Simulation summary

| compound | system | functional | remark | result |
|---|---|---|---|---|
| α-cristobalite SiO2(101) with 4.9 single silanols per nm² | reaction Al-O-H* + Zr(NMe2)4 → Al-O-Zr(NMe2)3* + HNMe2 (next cycle's ligand exchange; following O-H* + AlMe3 → O-AlMe2* + CH4 and then O-AlMe2* + H2O → O-AlMe(OH)* + CH4 and then O-AlMe(OH)* + H2O → O-Al(OH)2* + CH4; the grafted Al is bonded to one O and one OH of the surface), 1.63 nm² cell | rev-vdW-DF2//r2SCAN+rVV10 | r2SCAN+rVV10 missed its lab check on barriers; a lower path may exist; other bonds change too; the starting surface has a lower form | transition-state energy above the adsorbed reactants 0.52 eV; TS energy relative to isolated reactants -1.54 eV; reverse energy barrier from the product state before desorption 1.24 eV; overall energy barrier including desorption (largest rise from any state to a subsequent one) 1.72 eV |
| Si(100)-(2×1) slab fully Cl-capped at the dimers, one Cl per dimer atom | etch step Cl(g) → Cl (on its neighbour Si), with the surface's Si-Si parted (the first reaction of Cl• near the C-Si back bond of (*Si)2CCl2; once the site has reacted with 1 Cl2; C in place of the reacting Si atom), 1.18 nm² cell | rev-vdW-DF2//r2SCAN+rVV10 | r2SCAN+rVV10 missed its lab check on barriers; a lower path may exist; a structure isn't fully relaxed; another bond may react more easily; includes the strain of a crowded layer; its electronic state is in doubt; semilocal DFT tends to lower or remove radicals' barriers; the etchant has already bound at the start; the path was followed in a higher electronic state; the saddle may be that of another motion | ΔE‡ relative to the adsorbed state 0.10 eV; E_a,overall (largest rise from any state to a later one) 0.10 eV |
| GaN(0001̄) with adsorbed H | reaction SiH2Cl2(g) + H* → SiH2Cl* + HCl(g) (exchange with a surface group; the molecule's Cl atom bonds to the surface group's H atom, and the rest of the molecule stays on the surface) at a surface N atom, H on three top atoms in four, 1.05 nm² cell | rev-vdW-DF2//r2SCAN+rVV10 | not checked against measurements; the products lie above the transition state; the saddle covers only part of the step | transition-state energy relative to the adsorbed state 0.09 eV; E_TS relative to separated reactants -1.45 eV; overall energy barrier including desorption (largest rise from any state to a later one) 1.82 eV |
| clean (110) surface of GaAs | reaction AsH3(g) → AsH2* + H* (dissociative adsorption; AsH2 goes to the Ga atom and H to the As atom) at two top atoms that face each other across a trough (bare Ga and bare As), 1.35 nm² cell | ωB97M-V//r2SCAN+rVV10 | r2SCAN+rVV10 missed its lab check on barriers | transition-state energy relative to the adsorbed state 0.74 eV; E_TS relative to separated reactants 0.07 eV; E_a,rev 0.49 eV |
| otherwise H-covered 3C-SiC(001)-2×1 | reaction SiH2(g) → SiH2* (addition to dangling bonds; the Si atom bridges the two sites) at the two atoms of one dimer (bare Si and bare Si), 1.52 nm² cell | r2SCAN+rVV10 | this method missed its lab check on barriers; no saddle was found | barrier height with respect to the start of the path 0.00 eV |
| Ti(0001) with 3.4 I per nm² on its terrace | etch step *TiI2 + *I → TiI3(g) (the Ti is an adatom, and takes I from the terrace), 1.19 nm² cell | RPBE//r2SCAN+rVV10 | not checked against measurements; its electronic state is in doubt; r2SCAN+rVV10's magnetism here may be an artefact; the saddle may be that of another motion | kinetic barrier 0.34 eV |
| Si0.5Ge0.5(100)-(2×1), with one Cl on each dimer atom | etch step (*Ge)GeCl3 + *Si-Cl → *Ge-*Si + GeCl4(g), where the two that stay were already bonded before the step (GeCl4 leaving, with a neighbour's Cl; once the site has reacted with 2 HCl), at the Ge that starts bonded to Cl at 2.15, Cl at 2.15, Cl at 2.16 and Ge at 2.49 Å, whose 2.49 Å bond breaks, 1.22 nm² cell | HSE06-D3(BJ)//r2SCAN+rVV10 with a ωB97M-V cluster correction | r2SCAN+rVV10 missed its lab check on barriers; includes the strain of a crowded layer; its electronic state is in doubt; one random arrangement of the alloy | E_act 2.03 eV |
| Ge(100) (2×1) dimer surface, one SH and one H per dimer, SH on the same-side atom of successive dimers | reaction S-H* + Si2Cl6 → S-Si(SiCl3)Cl2* + HCl (first ligand exchange; SiCl3 = trichlorosilyl), 1.28 nm² cell | ωB97M-V//r2SCAN+rVV10 with a CCSD(T) cluster correction | r2SCAN+rVV10 missed its lab check on barriers | transition-state energy relative to the adsorbed state 1.00 eV; E_TS relative to separated reactants 0.52 eV; energy barrier of the reverse surface reaction, from adsorbed products 0.42 eV; overall energy barrier including desorption (largest rise from any state to a later one) 1.00 eV |
| clean (110) surface of InAs | reaction NH3(g) → NH2* + H* (dissociative adsorption; NH2 goes to the In atom and H to the As atom) at two bonded surface atoms (bare In and bare As), 1.57 nm² cell | ωB97M-V//r2SCAN+rVV10 | r2SCAN+rVV10 missed its lab check on barriers | transition-state energy relative to the adsorbed state 2.28 eV; E_TS relative to separated reactants 1.12 eV; E_a,rev 0.63 eV |
| AlN(0001̄) covered with H | reaction InCH3(g) + H* → InH(CH3)* (insertion in a surface bond) at a surface N atom, H on three top atoms in four, 1.00 nm² cell | r2SCAN+rVV10 | not checked against measurements | transition-state energy above the adsorbed reactants 1.51 eV; TS energy relative to isolated reactants 0.27 eV; E_a,rev 1.28 eV |
| hydroxylated bixbyite In₂O₃(111) (3.4 bridging OH nm⁻²) | reaction O-H* + Ta(NMe2)5 → O-Ta(NMe2)4* + HNMe2 (first ligand exchange), 1.78 nm² cell | RPBE//r2SCAN+rVV10 | r2SCAN+rVV10 missed its lab check on barriers; a barrierless path may exist | transition-state energy relative to the adsorbed state 0.35 eV; E_TS relative to separated reactants 1.24 eV |
| β-Si3N4(0001) with 6.0 NH2 and 6.0 NH per nm² | etch step (*N)2(*NH)SiH + H2O(g) → (*N)2SiH(OH)···*NH2 (H2O adding across the Si-N back bond (to *NH)), 1.50 nm² cell | HSE06-D3(BJ)//r2SCAN+rVV10 with a ωB97M-V cluster correction | r2SCAN+rVV10 missed its lab check on barriers | intrinsic activation barrier (referenced to the adsorbed reactants) 1.85 eV |
| clean (110) surface of InSb | reaction Ga(CH3)3(g) → Ga(CH3)2* + CH3* (dissociative adsorption; Ga(CH3)2 goes to the Sb atom and CH3 to the In atom) at two bonded surface atoms (bare In and bare Sb), 1.80 nm² cell | rev-vdW-DF2//r2SCAN+rVV10 | r2SCAN+rVV10 missed its lab check on barriers | transition-state energy relative to the adsorbed state 0.30 eV; E_TS relative to separated reactants -0.21 eV; E_a,rev 0.51 eV; E_a,overall (largest energy increase from any state to a later one) 0.30 eV |
| (110) RuAl with 1.0 Cl nm⁻² on its terrace | etch step *RuCl + *Cl → RuCl2(g) (the Ru is an adatom, and takes Cl from the terrace), 1.00 nm² cell | RPBE//r2SCAN+rVV10 | not checked against measurements; a higher saddle may lie on the way; a lower path may exist; its electronic state is in doubt; r2SCAN+rVV10's magnetism here may be an artefact | kinetic barrier 0.87 eV; transition-state energy relative to the adsorbed products 0.49 eV |
| MgF₂(110) | ligand transfer F* + Al(C2H5)3 → C2H5* + AlF(C2H5)2, which hands C2H5 to a top Mg atom (originally bonded to 5 F), 1.58 nm² cell | rev-vdW-DF2//r2SCAN+rVV10 | r2SCAN+rVV10 missed its lab check on barriers; a higher saddle may lie on the way; a lower path may exist | ΔE‡ relative to the adsorbed state 1.24 eV; transition state energy with respect to the separated reactants -0.22 eV; transition-state energy relative to the adsorbed products 0.51 eV; overall barrier including desorption (largest rise from any state to a later one) 3.10 eV |
| fivefold-coordinated site on GaF₃(011̄2) | ligand transfer F* + SiCl4 → Cl* + SiFCl3, which hands Cl to a top Ga atom (originally bonded to 5 F; already with 2 Cl in place of as many F), 2.01 nm² cell | rev-vdW-DF2//r2SCAN+rVV10 | r2SCAN+rVV10 missed its lab check on barriers; a higher saddle may lie on the way; other bonds change too | E_a (relative to an intermediate) 0.58 eV; transition state energy with respect to the separated reactants 0.02 eV; transition-state energy relative to the adsorbed products 0.79 eV; overall barrier including desorption (largest rise from any state to a later one) 0.58 eV |